Calculated properties

According to r2SCAN+rVV10, the band of the antisymmetric deformation of CH3 bonded to O (6 modes per cell) at the reacting site before the step O-H* + O-Hf(OMe)3* → (O)2Hf(OMe)2* + MeOH (earlier: Hf(OMe)4 monomer binds at O-H and loses OMe as MeOH) on amorphous SiO2 with 4.1 OH per nm² (1.5 nm² cell) (remark: not checked against measurements; one small patch, and a learned potential made the glass) has an infrared intensity (per cell, field normal to the surface) of 4.4 km/mol.